Calculated properties

crystal & symmetry & case & method & remark & result \\
\hline
CuFe2S3(010) surface & Pnma, No. 62 & 4.8 Å slab & PBEsol & - & average DOS within approximately ±0.2 eV of the Fermi level 0.625 states/eV per atom \\
Sb3Se4 & R-3m, No. 166 & two-dimensional (2D) nanosheet, 2 layers thick & r²SCAN+D3(BJ) & - & average DOS within approximately ±0.2 eV of the Fermi level 0.389 states/eV per atom \\
SrNiSi2 & - & (11-20) film, about 10 Å thick (on the ordered crystal's own axes), with Pd for the outermost Ni & vdW-DF2 & doubtful & average DOS within approximately ±0.2 eV of the Fermi level 0.386 states/eV per atom \\
PdNiP(100) surface & P4/nmm, No. 129 & 3.6 Å slab & HSE06 & - & average DOS within approximately ±0.2 eV of the Fermi level 0.439 states/eV per atom \\
Cr2Fe(010) surface & Fmmm, No. 69 & 9.7 Å slab & PBEsol & - & average DOS within approximately ±0.2 eV of the Fermi level 1.006 states/eV per atom; spin polarization near the Fermi level 0.74 %; largest on-site spin moment 2.170 μB \\
YPt2Sn & - & (10-10) film, about 12 Å thick, with Pd for the outermost Pt & HISS & - & average DOS within approximately ±0.2 eV of the Fermi level 0.266 states/eV per atom \\
YNi4ZnSn2(11-20) surface & R-3m, No. 166 & 10.5 Å slab & PBEsol & - & average DOS within approximately ±0.2 eV of the Fermi level 0.638 states/eV per atom \\
LaRhSb2(101) surface & P4/nmm, No. 129 & 12.0 Å slab & rev-vdW-DF2 & - & average DOS within approximately ±0.2 eV of the Fermi level 0.588 states/eV per atom \\
Ag2AsSe3 & Imm2 & (010) surface, 6.0 Å film & PBEsol & doubtful & average DOS within approximately ±0.2 eV of the Fermi level 0.472 states/eV per atom \\
MgLaNi2P2(11-20) surface & P-3m1, No. 164 & 7.9 Å slab & HSE06 & - & average DOS within approximately ±0.2 eV of the Fermi level 0.329 states/eV per atom \\
Pt2Cu & I4/mmm & - & r2SCAN & - & average DOS within approximately ±0.2 eV of the Fermi level 1.167 states/eV per atom; ⟨vF⟩ 3.706 10⁵ m/s \\
AgCu5(010) surface & Amm2, No. 38 & 6.6 Å slab & r²SCAN+D3(BJ) & - & average DOS within approximately ±0.2 eV of the Fermi level 0.267 states/eV per atom \\
Y3Sb2Se & P-3m1, No. 164 & - & r²SCAN+D3(BJ)-ATM & - & average DOS within approximately ±0.2 eV of the Fermi level 0.305 states/eV per atom \\
CaMgIn(100) surface & P4/nmm, No. 129 & 8.9 Å slab & LDA & - & average DOS within approximately ±0.2 eV of the Fermi level 0.602 states/eV per atom \\
Zr5Ru(100) surface & C2/m, No. 12 & 20.5 Å slab & HSE06 & - & average DOS within approximately ±0.2 eV of the Fermi level 0.969 states/eV per atom \\
Ca6Pd5Ag & - & (010) film, about 15 Å thick ({110} on the underlying cubic axes), with Sr for the outermost Ca & PBEsol & - & average DOS within approximately ±0.2 eV of the Fermi level 0.326 states/eV per atom \\
NbNiAs & - & (100) thin film, with a thickness of about 9 Å & HSE06 & - & average DOS within approximately ±0.2 eV of the Fermi level 0.427 states/eV per atom \\
LaRuIrP2 & P4/nmm & (100) surface, 4.2 Å film & vdW-DF-C09 & doubtful & average DOS within approximately ±0.2 eV of the Fermi level 0.733 states/eV per atom \\
Y3IrPd2Al3 & P-62m & - & PBEsol & - & average DOS within approximately ±0.2 eV of the Fermi level 0.671 states/eV per atom; Hill shear modulus 31.88 GPa; E_VRH 87.12 GPa; C11 139.5 GPa; C12 79.15 GPa; C13 101.1 GPa \\
VHfNbC3(11-20) surface & P3m1, No. 156 & 4.7 Å slab & PBEsol & - & average DOS within approximately ±0.2 eV of the Fermi level 0.535 states/eV per atom \\
LaCu2(100) surface & I4_1/amd, No. 141 & 11.9 Å slab & PBEsol & - & average DOS within approximately ±0.2 eV of the Fermi level 0.606 states/eV per atom \\
HfCoPt2 & I4/mmm & - & r2SCAN & - & average DOS within approximately ±0.2 eV of the Fermi level 0.384 states/eV per atom; ⟨vF⟩ 5.219 10⁵ m/s; spin polarization near the Fermi level -9.81 %; largest on-site spin moment 1.824 μB \\
SrLa5Ag6(100) surface & Cmmm, No. 65 & 8.0 Å slab & SOGGA & - & average DOS within approximately ±0.2 eV of the Fermi level 1.090 states/eV per atom \\
CaPtCuGa2(100) surface & I-4m2, No. 119 & 8.2 Å slab & PBEsol & - & average DOS within approximately ±0.2 eV of the Fermi level 0.430 states/eV per atom \\